Hg2TeBr3 [P21/c, monoclinic] was studied in r2SCAN+rVV10, where its electrons per atom (filled shells, Br 4p) equals 5.6 and its band centre from the valence band top (filled shells, Br 4p) equals -1.60 eV. Within r²SCAN, RbAmO2 [R-3m, rhombohedral] is found to have an electrons per atom (filled shells, Rb 4p) of 5.9, a band centre from the valence band top (filled shells, Rb 4p) of -12.95 eV, an electrons per atom (filled shells, Am 6d) of 1.2, a band centre from the valence band top (filled shells, Am 6d) of -4.46 eV, an electrons per atom (filled shells, Am 5f) of 6.3 and a band centre from the valence band top (filled shells, Am 5f) of -1.27 eV. Y12Ru6Bi [Im-3, cubic] was studied in r²SCAN, where its electrons per atom (filled shells, Bi 6p) equals 3.9 and its band centre from the Fermi level (filled shells, Bi 6p) equals -2.88 eV. La2(HPO3)3·2H2O [P-1, triclinic] was studied in r²SCAN, where its electrons per atom (filled shells, La 5d) equals 1.1, its band centre from the valence band top (filled shells, La 5d) equals -3.05 eV, its electrons per atom (filled shells, La 4f) equals 0.2, its band centre from the valence band top (filled shells, La 4f) equals -1.98 eV, its electrons per atom (filled shells, H 1s) equals 0.7 and its band centre from the valence band top (filled shells, H 1s) equals -4.61 eV. Within r²SCAN, Ca3Rh8B6 [Fmmm, orthorhombic] is found to have an electrons per atom (filled shells, Rh 4d) of 8.3, a band centre from the Fermi level (filled shells, Rh 4d) of -3.20 eV, an electrons per atom (filled shells, B 2p) of 2.4 and a band centre from the Fermi level (filled shells, B 2p) of -4.06 eV. Sc2RuCuGa4 [Amm2, orthorhombic] was studied in r²SCAN, where its electrons per atom (filled shells, Sc 3d) equals 1.8, its band centre from the Fermi level (filled shells, Sc 3d) equals -1.93 eV, its electrons per atom (filled shells, Ru 4d) equals 7.5, its band centre from the Fermi level (filled shells, Ru 4d) equals -2.08 eV, its electrons per atom (filled shells, Cu 3d) equals 9.6 and its band centre from the Fermi level (filled shells, Cu 3d) equals -3.66 eV. C10H10Cl6N2Pt [Ibam, orthorhombic] was studied in r2SCAN+rVV10, where its electrons per atom (filled shells, N 2p) equals 3.3, its band centre from the valence band top (filled shells, N 2p) equals -7.06 eV, its electrons per atom (filled shells, H 1s) equals 0.6, its band centre from the valence band top (filled shells, H 1s) equals -6.45 eV, its electrons per atom (filled shells, Pt 5d) equals 8.0 and its band centre from the valence band top (filled shells, Pt 5d) equals -3.28 eV. Within r2SCAN+rVV10, TaPd2Te3 [P21/m] is found to have an electrons per atom (filled shells, Pd 4d) of 9.3, a band centre from the Fermi level (filled shells, Pd 4d) of -3.26 eV, an electrons per atom (filled shells, Ta 5d) of 4.0, a band centre from the Fermi level (filled shells, Ta 5d) of -2.74 eV, an electrons per atom (filled shells, Te 5s) of 1.8 and a band centre from the Fermi level (filled shells, Te 5s) of -11.45 eV. Nb4AuInC2 [P-6m2, hexagonal] was studied in r²SCAN, where its electrons per atom (filled shells, Nb 4d) equals 4.1, its band centre from the Fermi level (filled shells, Nb 4d) equals -3.12 eV, its electrons per atom (filled shells, Au 5d) equals 9.5, its band centre from the Fermi level (filled shells, Au 5d) equals -4.75 eV, its electrons per atom (filled shells, In 5s) equals 1.1 and its band centre from the Fermi level (filled shells, In 5s) equals -5.97 eV. Within r2SCAN+U, MnAsO4 [Cmmm, orthorhombic] is found to have an electrons per atom (filled shells, O 2p) of 5.0 and a band centre from the valence band top (filled shells, O 2p) of -3.47 eV. Within r2SCAN+rVV10, BaPdPtSb2 [I4/mmm] is found to have an electrons per atom (filled shells, Sb 5s) of 1.7, a band centre from the Fermi level (filled shells, Sb 5s) of -9.67 eV, an electrons per atom (filled shells, Sb 5p) of 3.7 and a band centre from the Fermi level (filled shells, Sb 5p) of -3.45 eV. BaAuIn2Sn [I4mm, tetragonal] was studied in r²SCAN, where its electrons per atom (filled shells, In 5p) equals 2.2, its band centre from the Fermi level (filled shells, In 5p) equals -3.19 eV, its electrons per atom (filled shells, Sn 5s) equals 1.5, its band centre from the Fermi level (filled shells, Sn 5s) equals -7.35 eV, its electrons per atom (filled shells, Sn 5p) equals 3.1 and its band centre from the Fermi level (filled shells, Sn 5p) equals -2.59 eV. Within r²SCAN, Mg3Ag4In [P4/mmm, tetragonal] is found to have an electrons per atom (filled shells, Ag 4d) of 9.9, a band centre from the Fermi level (filled shells, Ag 4d) of -5.47 eV, an electrons per atom (filled shells, In 5s) of 1.5, a band centre from the Fermi level (filled shells, In 5s) of -6.06 eV, an electrons per atom (filled shells, In 5p) of 3.2 and a band centre from the Fermi level (filled shells, In 5p) of -3.05 eV. Within r2SCAN+rVV10, C12H11BrN2O [P-1, triclinic] is found to have an electrons per atom (filled shells, N 2p) of 3.6, a band centre from the valence band top (filled shells, N 2p) of -4.76 eV, an electrons per atom (filled shells, Br 4p) of 5.0 and a band centre from the valence band top (filled shells, Br 4p) of -2.42 eV. PbMn3(BO3)4 [R32, rhombohedral] was studied in r2SCAN+U, where its electrons per atom (filled shells, B 2p) equals 1.0, its band centre from the Fermi level (filled shells, B 2p) equals -6.17 eV, its electrons per atom (filled shells, O 2p) equals 5.0 and its band centre from the Fermi level (filled shells, O 2p) equals -4.59 eV. Within r²SCAN, MgTi4Pt5 [P4/mmm, tetragonal] is found to have an electrons per atom (filled shells, Ti 3d) of 2.8, a band centre from the Fermi level (filled shells, Ti 3d) of -2.22 eV, an electrons per atom (filled shells, Pt 5d) of 9.0 and a band centre from the Fermi level (filled shells, Pt 5d) of -4.09 eV. Rb2VOF5 [I4mm] was studied in r²SCAN, where its electrons per atom (filled shells, Rb 4p) equals 6.0, its band centre from the valence band top (filled shells, Rb 4p) equals -6.93 eV, its electrons per atom (filled shells, V 3d) equals 2.7, its band centre from the valence band top (filled shells, V 3d) equals -3.07 eV, its electrons per atom (filled shells, O 2p) equals 4.6 and its band centre from the valence band top (filled shells, O 2p) equals -1.10 eV. KZn4As3 [R-3m, rhombohedral] was studied in r²SCAN, where its electrons per atom (filled shells, K 3p) equals 6.0, its band centre from the valence band top (filled shells, K 3p) equals -14.82 eV, its electrons per atom (filled shells, Zn 3d) equals 10, its band centre from the valence band top (filled shells, Zn 3d) equals -7.53 eV, its electrons per atom (filled shells, As 4s) equals 1.8 and its band centre from the valence band top (filled shells, As 4s) equals -11.09 eV. AgAuZnGa [F-43m] was studied in r²SCAN, where its electrons per atom (filled shells, Ga 4s) equals 1.5, its band centre from the Fermi level (filled shells, Ga 4s) equals -6.80 eV, its electrons per atom (filled shells, Ga 4p) equals 2.9 and its band centre from the Fermi level (filled shells, Ga 4p) equals -4.05 eV. Hf2ZrPd4Sb4 [Pm, monoclinic] was studied in r²SCAN, where its electrons per atom (filled shells, Sb 5s) equals 1.5, its band centre from the Fermi level (filled shells, Sb 5s) equals -10.35 eV, its electrons per atom (filled shells, Sb 5p) equals 3.6 and its band centre from the Fermi level (filled shells, Sb 5p) equals -3.78 eV. Within r2SCAN+rVV10, CdBe4Te5 [I-4m2, tetragonal] is found to have an electrons per atom (filled shells, Cd 4d) of 10, a band centre from the valence band top (filled shells, Cd 4d) of -8.74 eV, an electrons per atom (filled shells, Te 5s) of 1.5, a band centre from the valence band top (filled shells, Te 5s) of -11.38 eV, an electrons per atom (filled shells, Te 5p) of 4.3 and a band centre from the valence band top (filled shells, Te 5p) of -2.86 eV. K2PbBe2F8 [R-3m, rhombohedral] was studied in r²SCAN, where its electrons per atom (filled shells, F 2p) equals 5.7 and its band centre from the valence band top (filled shells, F 2p) equals -2.10 eV. Within r²SCAN, BaAu3In3 [Pmmn] is found to have an electrons per atom (filled shells, In 5p) of 2.3 and a band centre from the Fermi level (filled shells, In 5p) of -3.15 eV. KCm(NH2)4 [C2/c, monoclinic] was studied in r²SCAN, where its electrons per atom (filled shells, N 2p) equals 4.3, its band centre from the valence band top (filled shells, N 2p) equals -3.13 eV, its electrons per atom (filled shells, H 1s) equals 0.4 and its band centre from the valence band top (filled shells, H 1s) equals -5.99 eV. Y2BiS [R-3m, rhombohedral] was studied in r2SCAN+rVV10, where its electrons per atom (filled shells, Y 4d) equals 2.1, its electrons per atom (filled shells, Bi 6s) equals 1.6, its band centre from the Fermi level (filled shells, Bi 6s) equals -11.19 eV, its electrons per atom (filled shells, Bi 6p) equals 3.8, its band centre from the Fermi level (filled shells, Bi 6p) equals -2.60 eV and its electrons per atom (filled shells, S 3p) equals 4.7. Sr3Pd2Zn9 [Immm, orthorhombic] was studied in r²SCAN, where its electrons per atom (filled shells, Pd 4d) equals 9.6, its band centre from the Fermi level (filled shells, Pd 4d) equals -3.01 eV, its electrons per atom (filled shells, Zn 3d) equals 10 and its band centre from the Fermi level (filled shells, Zn 3d) equals -7.40 eV. Within r²SCAN, Mg6RuO8 [Fm-3m, cubic] is found to have an electrons per atom (filled shells, Ru 4d) of 5.9, a band centre from the valence band top (filled shells, Ru 4d) of -4.19 eV, an electrons per atom (filled shells, O 2p) of 5.3 and a band centre from the valence band top (filled shells, O 2p) of -4.35 eV. BaMg2PtGa [I4mm, tetragonal] was studied in r²SCAN, where its electrons per atom (filled shells, Ba 5p) equals 6.0, its band centre from the Fermi level (filled shells, Ba 5p) equals -13.60 eV, its electrons per atom (filled shells, Pt 5d) equals 9.4, its band centre from the Fermi level (filled shells, Pt 5d) equals -3.05 eV, its electrons per atom (filled shells, Ga 4s) equals 1.7 and its band centre from the Fermi level (filled shells, Ga 4s) equals -6.09 eV. Ba4In3Al [Pmm2] was studied in r²SCAN, where its electrons per atom (filled shells, Al 3p) equals 2.7 and its band centre from the Fermi level (filled shells, Al 3p) equals -1.32 eV. K2CdBiH [P21/m, monoclinic] was studied in r2SCAN+rVV10, where its electrons per atom (filled shells, K 3p) equals 6.0, its band centre from the valence band top (filled shells, K 3p) equals -14.92 eV, its electrons per atom (filled shells, Cd 4d) equals 10, its band centre from the valence band top (filled shells, Cd 4d) equals -8.68 eV, its electrons per atom (filled shells, Bi 6s) equals 1.8 and its band centre from the valence band top (filled shells, Bi 6s) equals -10.09 eV. Y5PdCu4 [P4/mmm, tetragonal] was studied in r²SCAN, where its electrons per atom (filled shells, Y 4d) equals 2.2, its band centre from the Fermi level (filled shells, Y 4d) equals -2.05 eV, its electrons per atom (filled shells, Pd 4d) equals 9.3, its band centre from the Fermi level (filled shells, Pd 4d) equals -3.44 eV, its electrons per atom (filled shells, Cu 3d) equals 9.7 and its band centre from the Fermi level (filled shells, Cu 3d) equals -3.14 eV. Within r²SCAN, Sr2PdPt3Si4 [P-4m2, tetragonal] is found to have an electrons per atom (filled shells, Pd 4d) of 9.3, a band centre from the Fermi level (filled shells, Pd 4d) of -3.82 eV, an electrons per atom (filled shells, Pt 5d) of 9.0, a band centre from the Fermi level (filled shells, Pt 5d) of -4.17 eV, an electrons per atom (filled shells, Si 3p) of 3.0 and a band centre from the Fermi level (filled shells, Si 3p) of -3.63 eV.